Calculated properties

formula  symmetry  system  theory  remark  result
near-interface C interstitial in nitrided SiO$_2$/4H-SiC on the polar faces  -  5.6 Å into the amorphous SiO2 from interface 2, the C face, (000-1), of 4H-SiC against nitrided SiO2, bonded to 2 O + 1 Si at charge +2, bonded to 1 O + 2 Si at charge -2  TASK  one site in one model; includes a wider rearrangement of the stack; not converged with the cell's size; the same calculation in HSE06 missed its lab check  transition level above valence band of 4H-SiC (+2/0) 0.20 eV
the reaction CH3OH* → CH3O* + H* on Mo/Si-terminated tetragonal MoSi2(110)  -  -  harmonic transition-state theory on RPBE//rev-vdW-DF2  -  log10 of the forward rate constant in s⁻¹ (200 °C) 3.9; log10 of the forward rate constant in s⁻¹ (300 °C) 5.4; log10 of the forward rate constant in s⁻¹ (400 °C) 6.5; log10 of the backward rate constant in s⁻¹ (300 °C, per site at unit coverages) 1.4; log10 of the reaction probability per collision from the gas (300 °C) -8.8
reaction W(CH3)* → W* + CH3* on Si-terminated tetragonal WSi2(112) precovered with 4.8 CH per nm²  -  A = 1.24 nm²  RPBE//rev-vdW-DF2  the surface itself rearranges; only an estimate, as no saddle converged  activation barrier from the adsorbed reactant 1.51 eV; energy of the transition state less that on the clean surface, both relative to the gas 1.06 eV
beta-Ga$_2$O$_3$  -  Si substituting for Ga, Ga tetrahedral site, q = +1  r2SCAN + T-matrix  not checked against measurements; the defect's scattering is probably a little low; a charged defect's resonance can depend on the cell's size  lowest resonant phonon-scattering frequency (sharp or broad, from the scattering phase shifts) 5.8 THz
exchange reaction SiHCl$_3$(g) + SiH$_4$(g) → SiH$_2$Cl$_2$(g) + SiH$_3$Cl(g)  -  -  CCSD(T)//ωB97X-D3(BJ)  not checked against measurements  activation enthalpy at 298 K (from separated reactants, singlet path) 198.7 kJ/mol
detachment of the CCHCHCHCH ring from Rh(cyclo[CCHCHCHCH])(C$_2$H$_4$)$_2$* on Rh(100), with the ring and Rh(C$_2$H$_4$)$_2$ both remaining adsorbed  -  -  optB88-vdW//rev-vdW-DF2  this method puts whole depositions too far uphill; an adsorbate's ring lies on the surface, and has nearly left its metal  reaction energy (each species adsorbed separately) 0.18 eV
amorphous In-Ga-Zn oxide (In:Ga:Zn = 2:1:1)  -  In atom (with a share of the trapped electrons; neighbours O at 2.07, 2.12, 2.17, 2.22 and 2.46 Å; nearest metal In at 2.82 Å; 2.6 Å from the defect) at an O vacancy (charge 0; the missing O was bonded to 2 In, 1 Ga and 1 Zn; nearest metals Ga at 2.2 Å, Zn at 2.2 Å, In at 2.3 Å, In at 2.6 Å and In at 3.0 Å)  DFT (r2SCAN)  a learned potential made the glass; includes a lasting rearrangement of the glass  gain of s electrons in the atom's sphere (relative to the same atom without the defect) 0.07
an As vacancy near the interface of Al2O3 on cation-terminated In0.5Ga0.5As(001)  -  2.0 Å into the In0.5Ga0.5As from interface 1, the upper cation-terminated (001) face of In0.5Ga0.5As against Al2O3, at a site bonded to 2 Ga + 2 In  HISS  one site in one model; includes a wider rearrangement of the stack; the same calculation in HSE06 missed its lab check  transition level above valence band of In0.5Ga0.5As (+1/-1) 0.83 eV
fluorinated bixbyite In2O3(111), with 10.1 F per nm²  -  recoil ejection of F from the surface, F knocked outward at 0° to the surface normal, starting 0.39 Å below the highest atom, 2 F-In bonds to the substrate, 1.78 nm² supercell at 0 K  r2SCAN molecular dynamics  not checked against measurements  outward kinetic energy left to the F once it has escaped (estimated after a recoil of 5.52 eV) 0.28 eV; outward kinetic energy left to the F once it has escaped (estimated after a recoil of 7.731 eV) 2.38 eV
formation of Ru(CH$_2$CHCHCH$_2$)(CO)$_2$* and CO* from Ru(CH$_2$CHCHCH$_2$)(CO)$_3$* on the (0001) facet of Ru already carrying 7.5 CO* per nm²  -  A = 1.59 nm²  rev-vdW-DF2  this method missed its lab check on clean surfaces' barriers; the saddle has no imaginary mode on a rigid slab; it binds differently on the clean surface  energy of the transition state less that on the clean surface, both relative to the gas 0.41 eV
cubic Mo$_3$Si  Pm$\bar{3}$n  isolated 0.74 nm thick (111) slab, 11 atomic layers, Si-terminated on both sides, T = 300 K, transport along [1$\bar{2}$1]  RPBE on rescaled r2SCAN geometries  not checked against measurements  ballistic conductance per width (Fermi level shifted by -0.2 eV) 3.72 G₀/nm; ballistic conductance per width (Fermi level shifted by -0.1 eV) 3.25 G₀/nm; ballistic conductance per width (Fermi level shifted by +0.1 eV) 1.88 G₀/nm; ballistic conductance per width (Fermi level shifted by +0.2 eV) 1.97 G₀/nm
wurtzite AlN  -  Hf substituting for Al adjacent to a N vacancy, total magnetization (μB): 1 for q = +3, 0 for q = +2  DFT (r2SCAN)  the pair isn't bound at some charges; one charge would lose its carrier to a band  mass-weighted displacement ΔQ between the charge states (+3/+2) 3.05 amu^½ Å; largest displacement of an atom between the charge states (+3/+2) 0.48 Å